Crystal  System  Theory  Remark  +1/-1 trap level above the Al0.25Ga0.75N valence band edge [eV]
interface-adjacent H interstitial in the Al2O3/Al0.25Ga0.75N(0001) heterostructure  2.4 Å into the amorphous Al2O3 from interface 1, the Ga face, (0001), of Al0.25Ga0.75N against Al2O3, bonded to 1 O at charge +1, bonded to 3 Al at charge -1  r2SCAN meta-GGA  one site in one model; its depth differs with its charge; the same calculation in HSE06 missed its lab check  2.43